Q: What does DFT-r2SCAN give for triclinic V₅O₁₂ [P1̄]?
A: The atomic volume is 11.5 Å³ per atom.

Q: What does r2SCAN+U give for tetragonal Ba₂TiReO₆ [P4/mmm]?
A: The total magnetic moment per atom is 0.00 μ_B/atom.

Q: What does DFT-r2SCAN give for tetragonal SiS2 [I-42d]?
A: The total magnetic moment per atom is 0.00 μ_B/atom.

Task: estimate the DFT-r2SCAN result for Hf2Pd2In [P42/mnm] (no spin).
Answer: ΔH_f -0.69 eV/atom